RPBE//r2SCAN+rVV10 run on α-phase Al2O3(0001) surface after hydroxylation, with an areal density of bridging OH of 15.3 nm⁻², reaction O-H* + HfI4 → O-HfI3* + HI (first ligand exchange), A = 1.37 nm² per surface cell (remark: r2SCAN+rVV10 missed its lab check on barriers; a lower path may exist; a more strongly bound state lies off this path) finished: Ea from the adsorbed state = 1.03 eV
r2SCAN+rVV10 run on clean W(110), reaction RuCp2 → C10H9Ru* + H* (by C-H scission; RuCp2 = bis(cyclopentadienyl)ruthenium), A = 1.13 nm² per cell (remark: this method missed its lab check on barriers; crowded by its periodic images; the adsorbed molecule has a nearly broken bond) finished: activation barrier relative to the adsorbed state = 0.07 eV
HSE06-D3(BJ)//r2SCAN+rVV10 run on amorphous SiO2 with 4.1 OH groups per square nanometer, reaction O-H* + (O)2AlCl* → (O)3Al* + HCl (later ligand exchange; following O-H* + AlCl3 → O-AlCl2* + HCl and then O-H* + O-AlCl2* → (O)2AlCl* + HCl; the grafted Al is bonded to two O and one OH of the surface), A = 1.45 nm² per surface cell (remark: r2SCAN+rVV10 missed its lab check on barriers; one patch of a glass that a learned potential made) finished: activation barrier = 1.05 eV, activation energy of the reverse reaction starting from the adsorbed products = 0.01 eV, Ea,overall incl. desorption (largest energy increase from any state to a later one) = 1.47 eV
r2SCAN+rVV10 run on bare GaN(10-10) slab with one Sc replacing the nearest like top-layer atom that is not bonded to the active site, reaction NH3(g) → NH2* + H* (dissociative adsorption; NH2 goes to the Ga atom and H to the N atom) at two bonded surface atoms (bare Ga and bare N), A = 1.32 nm² per surface cell (remark: this method missed its lab check on barriers; the adsorbed state is at another site) finished: Ea from the adsorbed state = 0.95 eV
RPBE//r2SCAN+rVV10 run on GaN(0001), with OH on three in four of the top Ga atoms and H2O on the rest, etch step *Ga + *OH + HF(g) → *Ga-F + H2O(g) (HF turning OH into H2O), 1.05 nm² cell (remark: not checked against measurements; a higher saddle may lie on the way; the polar slab has an unscreened field; the saddle covers only a later part of the step; the surface is metastable, as it has a lower form) finished: reaction barrier with respect to the path's starting point = 0.55 eV, transition-state energy vs. reactants at infinite separation = 0.04 eV, Ea,overall (largest rise from any state to a later one, incl. desorption) = 0.55 eV
rev-vdW-DF2//r2SCAN+rVV10 run on clean Ir(111), reaction Ru(EtCp)2 → C14H17Ru* + H* (dissociative adsorption), A = 1.02 nm² per surface cell (remark: r2SCAN+rVV10 missed its lab check on barriers; a lower path may exist; other bonds change too) finished: barrier height with respect to the start of the path = 0.80 eV, saddle-point energy relative to the separated reactants = -0.17 eV, Ea,rev = 0.61 eV, overall kinetic barrier (largest cumulative energy climb between any state and a later one) = 0.80 eV
HSE06-D3(BJ)//r2SCAN+rVV10 run on otherwise clean Si0.5Ge0.5(001)-2×1, strained to the lattice of Si (−2.0%), reaction BH* → B* + H* (decomposition of an adsorbed fragment; the group's H moves to a surface Ge atom that is bonded to its site) bridging neighbouring atoms of two dimers in one row (Si and Si), 2.36 nm² cell (remark: r2SCAN+rVV10 missed its lab check on barriers; one random arrangement of the alloy; the reference surface relaxed to a lower form; the surface rearranged as it relaxed) finished: activation barrier = 2.19 eV, Ea,rev = 1.42 eV
HSE06-D3(BJ)//r2SCAN+rVV10 run on OH/H-terminated Si(100)-(2×1), one of each per dimer, with all OH groups on the same side of the dimer row, reaction O-H* + HfCl4 → O-HfCl3* + HCl (first ligand exchange), A = 1.18 nm² per surface cell (remark: r2SCAN+rVV10 missed its lab check on barriers) finished: Ea from the adsorbed state = 0.78 eV, saddle-point energy relative to the separated reactants = -0.58 eV, activation energy of the reverse reaction starting from the adsorbed products = 0.28 eV, Ea,overall incl. desorption (largest energy increase from any state to a later one) = 0.78 eV
r2SCAN+rVV10 run on bare Ru(0001), etch step HF(g) → F (on 3 Ru) + H (on 3 Ru) (HF breaking its H-F bond), 1.01 nm² cell (remark: not checked against measurements) finished: Ea from the adsorbed state = 0.38 eV, transition-state energy vs. reactants at infinite separation = 0.05 eV, reverse reaction barrier = 1.22 eV, overall barrier height, max(Ej − Ei) for state j after state i = 0.38 eV
RPBE//r2SCAN+rVV10 run on (111) surface of silver carrying 0.9 Br per nm² on the terrace, etch step *Ag + *Br → AgBr(g) (the Ag is an adatom, and takes Br from the terrace), surface area of 1.15 nm² per cell (remark: not checked against measurements; the saddle may be that of another motion) finished: activation barrier = 0.04 eV, Ea,rev (from the adsorbed products) = 0.04 eV, Ea,overall (largest rise from any state to a later one, incl. desorption) = 1.11 eV
rev-vdW-DF2 on r2SCAN+rVV10 geometries run on amorphous hydrogenated silicon carbonitride (a-SiCN:H) containing 21 at.% hydrogen (Si46N32C26H28 model), reaction Si-H + HF → Si-F + H2 of one molecule with one Si-H bond, at the bond with the lowest TS energy found (remark: barely checked against measurements; the glass is a bond-switching model; this glass's gap and easiest reactions may be those of defects; probably about 0.2 eV too low, to judge by coupled cluster on molecules; a higher saddle may lie on the way) finished: ΔE‡ relative to the molecule's lowest minimum beside the bond = 0.63 eV
rev-vdW-DF2 on r2SCAN+rVV10 geometries run on GeO2 (amorphous), reaction Ge-O + H2O → Ge-OH + H-O of one molecule with one Ge-O bond, for one representative 1.75 Å Ge–O bond, attacked Ge coordinated by 4 O, leaving O by 2 Ge, Ge–O–Ge angle 132° (remark: barely checked against measurements; a learned potential made the glass; other bonds change too; probably about 0.2 eV too low, to judge by coupled cluster on molecules; the attacked bond doesn't fully break) finished: ΔE‡ relative to the molecule's lowest minimum beside the bond = 1.26 eV